Relaxed structures from a DFT study of Si on B's site next to a vacancy of N in BN (F-43m)

They can include metastable forms, forms that only their symmetry keeps from distorting, and reference structures, such as a clean host or a free molecule. Many lattices were held, and may come from another functional. Learned potentials proposed many of the starting structures, and made any amorphous part.

A supercell with the defect (107 B, 107 N and 1 Si atoms, charge -1, net moment 1 μB), relaxed in HSE06:
215
Lattice="0 10.8294 0 -10.8294 0 0 0 0 10.8294" pbc="T T T"
B -7.207 0.017 -0.001
B -8.987 1.818 0.008
B -7.207 3.62 0.002
B -9.026 5.414 0.001
B -5.414 5.414 0.002
B -7.225 7.224 0.007
B -3.62 7.208 0.002
B -0.017 7.204 0.002
B -5.415 9.026 0
B -1.817 8.989 0.01
B -8.998 8.987 0.106
N -9.841 0.904 0.907
N -6.303 0.909 0.908
N -2.685 0.884 0.884
N -8.099 2.729 0.91
N -4.499 2.703 0.9
N -0.884 2.685 0.884
N -9.924 4.509 0.902
N -6.308 4.516 0.905
N -2.703 4.499 0.9
N -8.12 6.312 0.909
N -4.516 6.309 0.905
N -0.909 6.302 0.909
N -9.929 8.081 0.937
N -6.313 8.12 0.908
N -2.729 8.099 0.91
N -0.905 9.842 0.908
N -8.087 9.927 0.933
N -4.509 9.924 0.902
B -8.999 0.01 1.814
B -5.405 -0.001 1.805
B -10.798 1.768 1.77
B -7.208 1.811 1.809
B -3.59 1.791 1.792
B -9.016 3.61 1.806
B -5.405 3.607 1.804
B -1.792 3.589 1.792
B -7.215 5.414 1.809
B -3.607 5.405 1.804
B 0 5.404 1.806
B -9.025 7.199 1.823
B -5.414 7.215 1.809
B -1.811 7.207 1.81
B -7.202 9.024 1.821
B -3.611 9.016 1.807
B -0.011 8.999 1.814
B -1.769 10.797 1.77
N -8.1 0.906 2.724
N -4.501 0.899 2.702
N -0.885 0.885 2.687
N -9.917 2.703 2.702
N -6.306 2.71 2.71
N -2.697 2.697 2.697
N -8.117 4.515 2.713
N -4.507 4.508 2.707
N -0.899 4.5 2.702
N -9.926 6.303 2.72
N -6.316 6.316 2.712
N -2.71 6.306 2.71
N -8.118 8.117 2.716
N -4.515 8.117 2.713
N -0.906 8.1 2.724
N -9.92 9.92 2.709
N -6.305 9.926 2.718
N -2.704 9.917 2.703
B -7.211 0.002 3.618
B -9.016 1.805 3.609
B -5.405 1.803 3.606
B -1.792 1.791 3.591
B -10.823 3.601 3.601
B -7.214 3.612 3.611
B -3.603 3.603 3.603
B -9.023 5.413 3.617
B -5.413 5.413 3.611
B -1.804 5.405 3.607
B -7.22 7.22 3.618
B -3.612 7.214 3.612
B -0.002 7.211 3.618
B -9.025 9.024 3.612
B -5.414 9.023 3.617
B -1.806 9.016 3.61
B -10.822 10.822 3.6
B -3.602 10.823 3.602
N -9.923 0.902 4.509
N -6.309 0.904 4.513
N -2.702 0.899 4.501
N -8.116 2.712 4.512
N -4.507 2.707 4.507
N -0.899 2.702 4.501
N -9.925 4.514 4.51
N -6.315 4.515 4.513
N -2.707 4.507 4.507
N -8.123 6.321 4.52
N -4.515 6.315 4.514
N -0.905 6.31 4.514
N -9.928 8.121 4.518
N -6.321 8.123 4.52
N -2.712 8.117 4.513
N -8.121 9.928 4.517
N -4.514 9.925 4.511
N -0.902 9.924 4.51
B -9.025 0.002 5.418
B -5.417 0.001 5.415
B -10.827 1.806 5.406
B -7.215 1.808 5.413
B -3.607 1.803 5.405
B -9.023 3.619 5.409
B -5.413 3.611 5.412
B -1.803 3.607 5.405
B -7.221 5.421 5.419
B -3.611 5.413 5.412
B -0.001 5.417 5.415
B -9.029 7.228 5.427
B -5.421 7.222 5.419
B -1.808 7.216 5.414
B -7.228 9.029 5.427
B -3.618 9.023 5.41
B -0.002 9.025 5.419
B -1.806 10.828 5.407
N -8.118 0.91 6.312
N -4.515 0.905 6.307
N -0.907 0.907 6.306
N -9.925 2.725 6.298
N -6.314 2.713 6.313
N -2.71 2.71 6.305
N -8.122 4.522 6.317
N -4.514 4.515 6.314
N -0.905 4.515 6.307
N -9.931 6.324 6.324
N -6.323 6.323 6.321
N -2.713 6.315 6.314
N -8.133 8.134 6.335
N -4.522 8.122 6.317
N -0.909 8.119 6.313
N -9.932 9.932 6.322
N -6.324 9.932 6.324
N -2.723 9.925 6.3
B -7.233 0.009 7.236
B -3.619 0.002 7.207
B -0.004 0.007 7.217
B -9.023 1.827 7.198
B -5.413 1.808 7.214
B -1.809 1.81 7.207
B -7.219 3.62 7.218
B -3.611 3.611 7.213
B -0.002 3.62 7.206
B -9.028 5.425 7.224
B -5.42 5.421 7.22
B -1.809 5.413 7.214
B -7.231 7.231 7.23
B -3.62 7.219 7.218
B -0.008 7.232 7.235
B -5.425 9.028 7.224
B -1.823 9.023 7.201
B -9.047 9.049 7.261
N -6.308 0.913 8.118
N -2.727 0.907 8.098
N -9.922 0.959 8.072
N -8.112 2.724 8.113
N -4.512 2.713 8.115
N -0.908 2.729 8.097
N -9.927 4.517 8.118
N -6.318 4.522 8.121
N -2.713 4.513 8.115
N -8.132 6.33 8.131
N -4.522 6.318 8.121
N -0.912 6.308 8.119
N -6.331 8.132 8.131
N -2.722 8.113 8.115
N -4.517 9.928 8.119
N -0.951 9.923 8.079
N -9.954 8.144 8.156
N -8.146 9.956 8.156
B -5.414 0.004 9.022
B -1.82 0.003 8.986
B -7.188 1.836 9.024
B -3.609 1.805 9.014
B -0.003 1.821 8.984
B -9.021 3.612 9.021
B -5.408 3.62 9.023
B -1.806 3.61 9.014
B -7.225 5.424 9.026
B -3.62 5.409 9.023
B -0.004 5.413 9.023
B -9.048 7.243 9.039
B -5.424 7.226 9.026
B -1.834 7.188 9.025
B -7.246 9.049 9.039
B -3.612 9.022 9.022
B -9.021 0.14 9.07
B -0.128 9.011 9.072
N -0.904 0.904 9.83
N -4.508 0.903 9.923
N -8.049 0.975 9.926
N -9.918 2.71 9.919
N -6.293 2.731 9.925
N -2.7 2.7 9.916
N -8.119 4.518 9.927
N -4.511 4.511 9.925
N -0.903 4.507 9.923
N -9.934 6.314 9.931
N -6.322 6.322 9.93
N -2.73 6.294 9.926
N -8.144 8.142 9.946
N -4.518 8.119 9.927
N -0.971 8.05 9.928
N -6.316 9.934 9.931
N -2.71 9.918 9.92
Si -10.446 10.458 10.38
B -5.403 1.809 10.827
B -1.769 1.768 10.799
B -10.821 3.598 10.82
B -3.6 3.6 10.823
B -1.809 5.403 10.828
B -3.598 10.821 10.82
